Computed values

| compound | space group | case | functional | remark | result | experimental value |
|---|---|---|---|---|---|---|
| monoclinic Bi<sub>2</sub>Ge<sub>2</sub>O<sub>7</sub> | C2/m | (110) facet, 17.0-Å-thick slab | r2SCAN | - | surface energy σ 0.48 J/m^2 | - |
| TaPd | P4/nmm | Zr substituting for Ta, 1 in 16 | r2SCAN | - | a 3.292 angstrom; length of lattice vector c 6.094 angstrom; average distance from the dopant site to its 14 nearest neighbors 3.008 angstrom; lattice volume change on a per-atom basis 0.732 % | - |
| orthorhombic Zn<sub>4</sub>BeSe<sub>3</sub>Te<sub>2</sub> | Imm2 | - | r2SCAN+SOC | - | computed E<sub>gap</sub> 1.53 eV | - |
| tetragonal Zr<sub>3</sub>GeO<sub>8</sub> | I-42m | Au-for-Zr substitution (8-fold site), 1/6 substitution | mBJ | - | net μ<sub>spin</sub> per cell 1 Bohr magnetons; largest local magnetic moment (spin contribution) 0.341 Bohr magnetons | - |
| hexagonal Ga<sub>3</sub>Pu | - | Zn-for-Ga substitution, 1/18 substitution | r2SCAN | not the ground state; doubtful: it includes the strain energy of another functional's geometry | ΔE<sub>sub</sub> 0.06 eV | - |
| Ta4AlGe | P4/mcc | Ti substituting for Ta, 1 in 16 | PBEsol | - | DOS near E<sub>F</sub> (about ±0.4 eV) 0.610 states/eV per atom | - |
| IrRuBaAs<sub>2</sub> | - | slab model of the (100) surface, around 8 angstroms thick, outermost ruthenium swapped out for cobalt | r2SCAN | - | DOS near E<sub>F</sub> (about ±0.2 eV) 0.327 states/eV per atom; electron spin polarization in an energy window around E<sub>F</sub> -16.69 %; largest local magnetic moment (spin contribution) 1.235 Bohr magnetons | - |
| chalcopyrite AgInSe2 | I-42d | W substituting for In, 1 in 8 | r2SCAN | - | computed width of the largest electronic gap close to E<sub>F</sub> 0.484 eV; computed occupied-unoccupied gap 0.000 eV | undoped AgInSe2 (chalcopyrite, I-42d): band gap = 1.24 eV (direct) |
| minium (red lead) | - | Ge-for-Pb substitution (3-fold site), 1/12 substitution | TM | doubtful: it includes the strain energy of another functional's geometry | ΔE<sub>sub</sub> -0.07 eV | - |
| L12 Co<sub>3</sub>Ti | Pm-3m | Sc-for-Ti substitution, 1/8 substitution | PBEsol | doubtful: the cells may be in different spin or electronic states, so their differences needn't come from the stated change | electron spin polarization in an energy window around E<sub>F</sub> -46.40 %; net μ<sub>spin</sub> per cell 20.77 Bohr magnetons; largest local magnetic moment (spin contribution) 1.022 Bohr magnetons | - |
| monoclinic Ni<sub>2</sub>HfTe<sub>3</sub> | C2/m | (110) facet, 11.2-Å-thick slab | HSE06 | - | DOS near E<sub>F</sub> (about ±0.2 eV) 0.256 states/eV per atom | - |
| Sc2RuNi | P4/mmm | (110) surface, 6.7 Å film | PBEsol | - | DOS near E<sub>F</sub> (about ±0.2 eV) 0.885 states/eV per atom | - |